At the DFT (PBEsol) level, Sr2Mg2ZnHg3Si4 [P1] shows a ΔE_f of -0.24 eV atom⁻¹.
According to rev-vdW-DF2, Bi4As2Se3 [P-3m1, trigonal] (+0.75% uniaxial strain along [1-100]) has an atomic volume of 28.2 Å^3/atom.
According to hybrid DFT (HSE06), Cd2Ti2SnO8 [C2/m, monoclinic] has a ΔE_f of -2.21 eV atom⁻¹.
At the DFT (PBEsol) level, Ca2Ta2O7 [Fd-3m, cubic] (+0.8% uniaxial strain along [111]) shows a m_h* (harmonic average over directions) of 1.599 m0, a strain-induced change in total energy of 0.619 meV per atom and a σ (uniaxial, tension positive) of 2.156 GPa.
According to PET-MAD-S 1.6 (machine-learned potential), PtPd2Ga [Fmmm, orthorhombic] has an atomic volume of 14.9 Å^3/atom.
At the r2SCAN+D3(BJ)-ATM level, YGe3 [Cmcm] (at 8 GPa) shows a DOS within ~0.2 eV of E_F of 0.266 states/eV per atom.
According to DFT (LDA), Ru3Ir2Ni2 [R-3m, rhombohedral] has a DOS within ~0.2 eV of E_F of 1.286 states/eV per atom.
According to PBEsol+SOC, Co3Ti2Si [P-3m1, trigonal] has a magnetic moment of 0.43 μB/atom.
According to N12, C7H5NO5 [P-1, triclinic] (+0.75% biaxial strain in the (001) plane) has a conduction-band effective mass of 4.02 m0.
According to DFT (r2SCAN), ordered FeIn0.5Ga1.5Se4 [C2, monoclinic] (spins alternating (001) planes) has a computed minimum direct band gap of 0.415 eV.
At the r2SCAN+rVV10 level, Y4Pd2ZnGa [R-3m, rhombohedral] shows an atomic volume of 21.8 Å^3/atom.
At the DFT (r2SCAN) level, Co2Ru2NiAg [Amm2, orthorhombic] shows a DOS within ~0.2 eV of E_F of 0.972 states/eV per atom, a spin polarization near E_F of 19.33 % and a maximum local spin moment of 1.939 Bohr magnetons.
According to DFT (r2SCAN), Rb4NiO4 [C2/m, monoclinic] has a magnetic moment of 0.22 μB/atom.
According to SCAN, CuSi [F-43m] (remark: doubtful: it includes the strain energy of another functional's geometry) has a relative total energy (Immm phase taken as zero) of 630.2 meV per atom.
At the hybrid DFT (HSE06) level, CdPb3S3Se [Pmmm] (on the lattice of MgPb3S3Se) shows a computed energy band gap of 0.44 eV.
At the DFT (PBEsol) level, Sr3Ga2O6 [R-3c, rhombohedral] shows an atomic volume of 15.3 Å^3/atom.
At the DFT (r2SCAN) level, Ta5W2 [C2/m] shows an atomic volume of 17.4 Å^3/atom.
At the DFT (LDA) level, InAu2Sb [P4/mmm, tetragonal] (+1% uniaxial strain along [100]) (remark: doubtful: the k-mesh, or the interpolation on it, may be too coarse) shows a strain-induced change in total energy of 0.100 meV per atom and a σ (uniaxial, tension positive) of -0.129 GPa.
According to DFT (r2SCAN), Ca8Pd5AuZn2 [Fmm2, orthorhombic] (Fmm2 order with 17% unlike pairs) has a mass density of 5.037 g/cm³, a mean nearest-neighbor separation of 2.842 Å, a lattice parameter a of 8.134 Å, a b lattice parameter of 8.795 Å and a unit-cell parameter c of 21.76 Å.
At the MVS level, CO2 [P42/mnm, tetragonal] (remark: doubtful) shows a m_h* (harmonic average over directions) of 3.119 m0.
According to HSE06+D3, tetragonal pentaerythritol (C5H12O4) has a conduction-band effective mass of 0.81 m0.
At the mBJ level, LiLa2FeO6 [R-3, rhombohedral] (+1.5% uniaxial strain along [0001]) (remark: not the ground state) shows a maximum local spin moment of 2.409 Bohr magnetons.
At the AM05 level, RbIn2TiCl6 [R3] shows a magnetic moment of 0.10 μB/atom.
At the PET-MAD-S 1.6 (machine-learned potential) level, KBaP [F-43m, cubic] shows a ΔE_f of -0.89 eV atom⁻¹.